## diamond cubic Si (Fd-3m), Te_Si-Ge_Si complex, charge +1, spin 1/2, about C3v symmetry, nucleus: Si with 4 Si at 2.35 to 2.36 Å, 5.73 Å from the atom with the most spin, mean of 3 alike
r2SCAN on HSE06 geometries results
remark: probably depends on the cell's size; sensitive to the k-mesh
Voronoi atomic spin population ρ: 0.006 electrons

## gaseous LaCl2(OtBu), name: (tert-butoxo)dichlorolanthanum
ωB97X-D3(BJ) results
Hirshfeld charge of the lanthanum atom: 0.97 e
Hirshfeld net atomic charge on each chlorine: -0.36 e
Hirshfeld charge on the tert-butoxide ligand: -0.25 e

## reaction Ru(CH2CHCHCH2)(PhEt)* → Ru(cyclo[C(CH2CH2)CHCHCHCHCH])(CH2CHCHCH2)* + H* on Ru(10-15) precovered with 5.9 NH per nm², 1.69 nm² cell, PhEt: ethylbenzene
optB88-vdW//rev-vdW-DF2 results
remark: the same calculation in rev-vdW-DF2 missed its lab check on clean surfaces' barriers; the barrier may be far too high, as the path may not begin at the reactant's lowest pose; the layer rearranges into a higher form than its reference, and a lower one may exist; the search may have missed a lower arrangement of the layer
ETS relative to the gas-phase reactant: -1.83 eV

## (100) surface of β-ZrF4, ligand transfer F* + SiCl4 → Cl* + SiFCl3, which hands Cl to a top Zr atom (originally bonded to 6 F; already with 2 Cl in place of as many F), lateral cell area of 1.54 nm²
transition-state theory on RPBE//r2SCAN+rVV10 results
remark: r2SCAN+rVV10 missed its lab check on barriers
log10 of the reaction rate per free site (s⁻¹) from the gas at 1 Torr and 150 °C: -29.2
log10 of the reaction rate per free site (s⁻¹) from the gas at 1 Torr and 250 °C: -23.5
log10 of the reaction rate per free site (s⁻¹) from the gas at 1 Torr and 350 °C: -19.5